Simulation summary

Q: What does HSE give for Ti2Ir3Sn2 (R3m) (remark: doubtful: it includes the strain energy of another functional's geometry)?
A: The formation energy per atom is -0.74 eV atom⁻¹.

Q: What does PET-OMat-S (machine-learned potential) give for cubic WRu12 (Im-3, no. 204)?
A: The average volume per atom is 14.5 Å³/atom.

Q: What does SCAN+rVV10 give for a sheet of In3Se4?
A: The density of states within about 0.4 eV of the Fermi energy is 0.174 states/eV per atom.

Task: estimate the OFR2 result for a neutral phosphorus antisite on the gold site in trigonal Ba3Au2Zn2P4 (P-3m1, no. 164) (33-atom simulation cell).
Answer: density of states within about 0.4 eV of the Fermi energy 0.183 states/eV per atom

Task: estimate the rVV10 result for a neutral tellurium vacancy (next to 1 Mo and 2 Ta) in monoclinic TaMo3Se6Te2 (Cm, no. 8) (24-atom simulation cell) (remark: doubtful: the average over energy may be far from the value at the Fermi level itself, and can even change the other way).
Answer: density of states within about 0.4 eV of the Fermi energy 0.228 states/eV per atom

Task: estimate the r²SCAN result for the (110) surface plane of half-Heusler ZrRuSb (slab thickness = 11.1 Å).
Answer: E_vac − E_F 3.87 eV

Q: What does GGA-PBEsol give for silicon at the aluminum position (site 1 of 4) in orthorhombic Al7P6As (Imm2, no. 44) (1 out of 14)?
A: The substitution energy E_sub is 1.59 eV.

Task: estimate the HISS result for tetragonal Ti5WZn2 (I4/mmm, no. 139).
Answer: computed VBM–CBM gap 0.00 eV

Task: estimate the OFR2 result for Al substituting for Pt in PtCoO2 (R-3m) (1 in 7) (remark: doubtful: it includes the strain energy of another functional's geometry).
Answer: substitution energy E_sub -2.69 eV

Task: estimate the r²SCAN-L result for bismuth at the selenium position in tetragonal Y4SiAs2Se (I-4m2, no. 119) (1 out of 8).
Answer: density of states within about 0.4 eV of the Fermi energy 0.233 states/eV per atom

Q: What does r²SCAN give for the (11-20) surface of NiCu5 (P-3m1) (5.0 Å film)?
A: The mean nearest-neighbour distance is 2.419 angstrom, the film thickness (nucleus to nucleus) is 3.615 angstrom and the closest atom–atom distance is 2.339 angstrom.

Task: estimate the SevenNet-0 (machine-learned potential) result for the (010) surface of K4ThO4 (C2/m) (3.7 Å film).
Answer: surface formation energy 0.44 J m-2

Q: What does GGA-PBEsol give for zinc at the aluminum position in cubic Sc6Al2CO (Fm-3m, no. 225) (1 out of 8)?
A: The density of states within about 0.4 eV of the Fermi energy is 0.435 states/eV per atom.

Task: estimate the HSE06+D3 result for a free-standing 2D crystal of orthorhombic ordered MoS0.5Se1.5 (Pmc21, no. 26) (1L) (remark: doubtful).
Answer: valence band maximum below the vacuum level 6.03 eV

Task: estimate the MACE-MPA-0 (machine-learned potential) result for trigonal Sr3Ca3Zn4Ga2 (P3m1, no. 156).
Answer: K_0 28 GPa

Task: estimate the HSE result for a neutral Ga vacancy in Zr4GaN3 (P63/mmc) (48-atom cell, from the pure elements) (remark: doubtful: it includes the strain energy of another functional's geometry).
Answer: formation energy 3.34 eV

Q: What does HSE give for triclinic Ca10N4Se3S (P1, no. 1)?
A: The energy relative to the composition-weighted average of Ca5N2Se2 and Ca5N2S2 in their C2/m forms is 1.278 meV atom⁻¹.

Q: What does WC give for a neutral vanadium antisite on the aluminum site (site 2 of 2) in orthorhombic V12Al3Ge (Pmmm, no. 47) (vs. pure elements, 32 atoms/cell) (remark: doubtful: it includes the strain energy of another functional's geometry)?
A: The formation energy is 0.28 eV.

Task: estimate the PET-OMat-S (machine-learned potential) result for a neutral scandium vacancy in tetragonal Mg2Sc2Ag3Zn (P-4m2, no. 115) (vs. pure elements, 32 atoms/cell).
Answer: formation energy 1.94 eV

Task: estimate the GGA-PBEsol result for a (100)-oriented film of Ta4Rh5 (roughly 8 Å in thickness, a {110} face of the cubic parent, outermost rhodium substituted with copper).
Answer: mean nearest-neighbour distance 2.624 angstrom, thickness between the outermost atoms 6.596 angstrom and substituent–host NN distance in the slab 2.604 angstrom

Q: What does vdW-DF-C09 give for antimony at the tellurium position (next to 3 Ba, 2 Ca and 1 Sr) in monoclinic Ba2SrCaTe4 (P2/m, no. 10) (1 out of 16) (remark: doubtful: it includes the strain energy of another functional's geometry)?
A: The substitution energy E_sub is 2.52 eV.

Task: estimate the GGA-PBEsol result for vanadium at the silicon position in stannite-type Cu2ZnSiTe4 (1 out of 4).
Answer: computed E_LUMO − E_HOMO 0.000 eV

Q: What does WC give for the (111) surface plane of L12 Fe3Ge (slab thickness = 8.3 Å)?
A: The net magnetic moment μ is 1.65 μ_B/atom.

Q: What does HSE give for tetragonal Sc7TaAg4Zn4 (I4/mmm, no. 139) (intermediate pair configuration)?
A: The density of states within about 0.4 eV of the Fermi energy is 0.535 states/eV per atom.

Q: What does HSE12s+SOC give for the (10-10) surface plane of trigonal CdZn2Se3 (P31m, no. 157) (slab thickness = 18.4 Å)?
A: The computed lowest direct band-gap energy E_dir is 2.330 eV.

Q: What does HSE give for the (010) surface of ScInAl2N4 (C2/m) (7.6 Å film)?
A: The electron affinity is 3.82 eV.

Q: What does vdW-DF2 give for cubic CaCu6O8 (Fm-3m, no. 225)?
A: The density of states within about 0.4 eV of the Fermi energy is 0.518 states/eV per atom.

Q: What does r²SCAN give for monoclinic LaZnHfAs3 (P21/m, no. 11)?
A: The cell length a is 8.073 angstrom, the b is 3.971 angstrom and the lattice parameter c is 8.939 angstrom.

Task: estimate the r²SCAN+rVV10 result for Si substituting for P in a sheet of P2WO8 (1 in 6) (remark: doubtful: the cell isn't fully relaxed).
Answer: total magnetization of the cell 1 μ_B and maximum spin magnetic moment on a single atom 0.632 μ_B

Task: estimate the LDA result for tetragonal ordered FeS0.5Se0.5 (P4mm, no. 99) (remark: doubtful).
Answer: density of states within about 0.4 eV of the Fermi energy 0.710 states/eV per atom

Task: estimate the r²SCAN+D3(BJ) result for a free-standing 2D crystal of monoclinic Bi2OS2 (C2/m, no. 12) (2-layer slab).
Answer: hole effective mass (harmonic mean over directions) 1.087 mₑ

Task: estimate the HSE06+D3(BJ) result for a sheet of FeTaTe3 (P21/m) (1 layer).
Answer: net magnetic moment μ 0.49 μ_B/atom